compound; symmetry; functional; remark; result; experimental value
Fe3Mn2; Immm; PET-OMat-S (machine-learned potential); -; "Voigt–Reuss–Hill shear modulus 77.82 GPa; Hill-averaged Young's modulus 199.2 GPa"; -
Cu4SrBaO4; I-4m2; SevenNet-l3i5 (machine-learned potential); -; "Voigt–Reuss–Hill shear modulus 23.18 GPa; Hill-averaged Young's modulus 62.59 GPa; max. Γ phonon freq. (computed cell) 565.1 cm⁻¹; formation energy referenced to the I41/amd phases of SrCu2O2 and BaCu2O2 8.752 meV/atom; νH 0.350; vL (polycrystal) 4.235 km s⁻¹"; -
Al2Ga2InAs5; R3m; GGA-PBEsol; -; "Voigt–Reuss–Hill shear modulus 37.19 GPa; Hill-averaged Young's modulus 94.13 GPa; C11 122.3 GPa; C12 41.59 GPa; C13 34.96 GPa"; -
GaCsS2-mC16; -; SevenNet-l3i5 (machine-learned potential); -; "Voigt–Reuss–Hill shear modulus 5.37 GPa; Hill-averaged Young's modulus 14.07 GPa; νH 0.311; vL (polycrystal) 2.422 km s⁻¹; transverse sound velocity vt of the polycrystalline aggregate 1.267 km s⁻¹; Debye temperature from elastic constants 131.4 K"; -
Si4GeC3; P-43m; PET-OMat-S (machine-learned potential); -; "Voigt–Reuss–Hill shear modulus 113.5 GPa; Hill-averaged Young's modulus 273.8 GPa; formation energy referenced to the F-43m phases of SiGe and SiC 379.3 meV/atom; νH 0.206; Vickers hardness HV from an empirical formula 17.14 GPa; vL (polycrystal) 9.271 km s⁻¹"; -
Cd3HgZn4Se8; R3m; MACE-MPA-0 (machine-learned potential); -; "Voigt–Reuss–Hill shear modulus 17.04 GPa; Hill-averaged Young's modulus 45.52 GPa; C11 72.29 GPa; C12 32.86 GPa; C13 29.55 GPa; C33 87.61 GPa"; -
Ti2ZrHfS8; P2/m; SevenNet-0+D3(BJ) (machine-learned potential); -; "Voigt–Reuss–Hill shear modulus 25.93 GPa; Hill-averaged Young's modulus 65.98 GPa; νH 0.272"; -
Si9C; R3m; Tersoff (force field); -; "Voigt–Reuss–Hill shear modulus 53.18 GPa; Hill-averaged Young's modulus 141.8 GPa; C11 230.1 GPa; C12 110.7 GPa; C13 91.40 GPa; C33 226.0 GPa"; -
Bi3NiPt2Lu3; Imm2; PET-OMat-S+D3(BJ) (machine-learned potential); -; "Voigt–Reuss–Hill shear modulus 51.18 GPa; Hill-averaged Young's modulus 131.6 GPa; νH 0.285; vL (polycrystal) 3.634 km s⁻¹; transverse sound velocity vt of the polycrystalline aggregate 1.991 km s⁻¹; Debye temperature from elastic constants 232.8 K"; -
Au5CuNi2; P2/m; PET-OMat-S (machine-learned potential); -; "Voigt–Reuss–Hill shear modulus 29.61 GPa; Hill-averaged Young's modulus 83.26 GPa; max. Γ phonon freq. (computed cell) 230.8 cm⁻¹; formation energy referenced to the R-3m phases of NiCu3 and NiAu3 11.57 meV/atom; νH 0.406; vL (polycrystal) 3.464 km s⁻¹"; -
CoMoTa2; Fm-3m; EAM (force field); -; "Voigt–Reuss–Hill shear modulus 50.15 GPa; Hill-averaged Young's modulus 137.2 GPa; C11 202.7 GPa; C12 158.4 GPa; C44 85.79 GPa"; -
Bi2CdO6; Pmn2_1; MACE-MPA-0+D3(BJ) (machine-learned potential); -; "Voigt–Reuss–Hill shear modulus 46.81 GPa; Hill-averaged Young's modulus 120.6 GPa; max. Γ phonon freq. (computed cell) 678.6 cm⁻¹; νH 0.288; vL (polycrystal) 4.453 km s⁻¹; transverse sound velocity vt of the polycrystalline aggregate 2.428 km s⁻¹"; -
Tl2Te5; I4/m; PBE+D3(BJ); -; "Voigt–Reuss–Hill shear modulus 14.01 GPa; Hill-averaged Young's modulus 34.45 GPa; C11 42.56 GPa; C12 8.70 GPa; C13 10.29 GPa; C33 47.64 GPa"; -
VNbN2; P3m1; PET-MAD-S 1.6 (machine-learned potential); -; "Voigt–Reuss–Hill shear modulus 38.02 GPa; Hill-averaged Young's modulus 108.0 GPa; C11 274.6 GPa; C12 190.7 GPa; C13 192.3 GPa; C33 345.4 GPa"; -
cubic barium metastannate; Pm-3m; r²SCAN+D3(BJ); -; "Voigt–Reuss–Hill shear modulus 107.6 GPa; Hill-averaged Young's modulus 266.0 GPa; C11 310.9 GPa; C12 96.67 GPa; C44 107.9 GPa; νH 0.236"; shear modulus 99.9 GPa (cubic, ceramic), Young's modulus 244 GPa (cubic, ceramic, 298 K, about 95% dense), Poisson's ratio 0.22 (ceramic, 298 K, 95% dense, derived from measured E and G)
Ga2AlBN4; Amm2; PET-MAD-S 1.6+D3(BJ) (machine-learned potential); doubtful: the cell is unstable against strain in DFT; "Voigt–Reuss–Hill shear modulus 64.98 GPa; Hill-averaged Young's modulus 177.8 GPa; νH 0.368; Vickers hardness HV from an empirical formula 9.812 GPa; vL (polycrystal) 7.841 km s⁻¹; transverse sound velocity vt of the polycrystalline aggregate 3.586 km s⁻¹"; -